Calculated properties

Formula	Case	Method	Remark	Result
C on O's site with added H near the interface of amorphous SiO2 on amorphous InGaZnO4 (model 2)	3.7 Å into the amorphous InGaZnO4 from interface 1	TASK	one site in one model; a metastable level in HSE06; includes a wider rearrangement of the stack; the same calculation in HSE06 missed its lab check	transition level above valence band of amorphous InGaZnO4 (+2/+1) 1.28 eV
interstitial O near the interface of amorphous Al2O3 on amorphous InGaZnO4	4.1 Å into the amorphous InGaZnO4 from interface 2, bonded to 1 Ga + 1 O + 1 Zn at charge 0, bonded to 1 Al + 2 In + 1 Zn at charge -2	r2SCAN	one site in one model; includes a wider rearrangement of the stack; not converged with the cell's size; its depth differs with its charge; the same calculation in HSE06 missed its lab check	transition level above valence band of amorphous InGaZnO4 (0/-2) 0.53 eV